First-principles data

## PbPdYb [P-62m], (10-10) surface, 6.8-Å-thick slab
PBEsol results
workfunction: 3.37 eV

## Zn2ZrY [P4/mmm], (110) surface, 7.2-Å-thick slab
r2SCAN+SOC results
workfunction: 3.65 eV